{"formula": "GaS(0001) grown on BaMg2Sb2(0001)", "xc": "r2SCAN+rVV10 with HSE06 band edges", "Ev(film) - Ev(substrate) [eV]": -2.06, "Ec(film) - Ec(substrate) [eV]": -0.949}
{"formula": "hexagonal BN(0001) grown on Cu2O(110)", "xc": "r2SCAN+rVV10 with HSE06 band edges", "Ev(film) - Ev(substrate) [eV]": -2.41, "Ec(film) - Ec(substrate) [eV]": 1.16}
{"formula": "La2Zr2O7(110) grown on CdF2(110)", "xc": "r2SCAN+rVV10 with HSE06 band edges", "Ev(film) - Ev(substrate) [eV]": 1.64, "Ec(film) - Ec(substrate) [eV]": 1.96}
{"formula": "KMgF3(100) grown on ZnSnP2(100)", "xc": "r2SCAN+rVV10 with HSE06 band edges", "Ev(film) - Ev(substrate) [eV]": -3.18, "Ec(film) - Ec(substrate) [eV]": 4.90}
{"formula": "AlWO4(20-1) grown on rhombohedral MoS2(0001)", "xc": "r2SCAN+rVV10 with HSE06 band edges", "Ev(film) - Ev(substrate) [eV]": -1.60, "Ec(film) - Ec(substrate) [eV]": -0.679}
{"formula": "MgBr2(0001) grown on hexagonal Si3N4(0001)", "xc": "r2SCAN+rVV10 with HSE06 band edges", "Ev(film) - Ev(substrate) [eV]": -1.70, "Ec(film) - Ec(substrate) [eV]": -2.03}
{"formula": "BeP2(11-1) grown on hexagonal MoTe2(0001)", "xc": "r2SCAN+rVV10 with HSE06 band edges", "Ev(film) - Ev(substrate) [eV]": -0.272, "Ec(film) - Ec(substrate) [eV]": 0.0682}
{"formula": "AlP(100) grown on hexagonal CuAlO2(10-10), lattice match 2", "xc": "r2SCAN+rVV10 with HSE06 band edges", "Ev(film) - Ev(substrate) [eV]": 0.282, "Ec(film) - Ec(substrate) [eV]": -0.956}